[DFT-r2SCAN] hexagonal Na6LiS3Br [P6_3mc, No. 186]: magnetization M = 0.00 μ_B/atom
[DFT-HSE06] rhombohedral NaScSe2 [R-3m, No. 166]: calculated minimum direct energy gap = 3.05 eV
[DFT-r2SCAN] Co2InTe3 [I-4m2]: ΔEf = -0.14 eV/atom
[DFT-r2SCAN] orthorhombic PaFe [Cmcm, No. 63]: magnetization M = 0.00 μ_B/atom
[DFT-r2SCAN] monoclinic V4Os2BeSi [Pm, No. 6]: calculated density = 10.31 g/cm³, cohesion energy = 5.88 eV/atom, total DOS at the Fermi energy = 0.52 per eV per atom
[DFT-r2SCAN] hexagonal LiBaSb [P6_3/mmc, No. 194]: ΔEf = -1.15 eV/atom
[DFT-PBE] orthorhombic SrRu4Rh2As4 [Amm2, No. 38]: shear modulus μ = 84 GPa, Young's modulus = 218 GPa
[DFT-r2SCAN] rhombohedral LiNbO2 [R-3m, No. 166]: magnetization M = 0.00 μ_B/atom
[DFT-HSE06] tetragonal CsAgBr2 [P4/nmm, No. 129]: calculated minimum direct energy gap = 3.53 eV, calculated density = 4.48 g/cm³, formation energy ΔEcp relative to the most competing phases = 4 meV/atom
[r²SCAN+U] thortveitite-type Mn2As2O7: calculated density = 4.41 g/cm³, formation energy ΔEcp relative to the most competing phases = -14 meV/atom
[DFT-PBE] YCu2Si2 [I4/mmm]: magnetization M = 0.00 μ_B/atom
[DFT-r2SCAN] orthorhombic TbAuAs2 [Cmce, No. 64]: ΔEf = -0.85 eV/atom
[DFT-HSE06] orthorhombic Cs5AuSe2 [Imm2, No. 44]: calculated Eg = 2.47 eV
[PBEsol+DMFT at 600 K, paramagnetic] orthorhombic BaNiN [Cmcm, No. 63], double counting: following, kelvin: 600: calculated paramagnetic-phase band gap from dynamical mean-field theory = 0.0 eV, DMFT mass enhancement = 1.5, electronic specific heat coefficient γ per formula unit from dynamical mean-field theory = 5.4 mJ/(mol K²), largest long-lived local moment along one axis in paramagnetic DMFT = 0.2 μ_B, maximum root-mean-square z component of the instantaneous local moment in DMFT = 1.03 μ_B
[r²SCAN+rVV10] ThOI [P4/nmm]: calculated density = 8.42 g/cm³, formation energy ΔEcp relative to the most competing phases = 157 meV/atom, cohesion energy = 6.13 eV/atom, total DOS at the Fermi energy = 0.42 per eV per atom
[r²SCAN+rVV10] BaThBr6 [R-3]: calculated density = 4.58 g/cm³, formation energy ΔEcp relative to the most competing phases = 78 meV/atom, cohesion energy = 4.30 eV/atom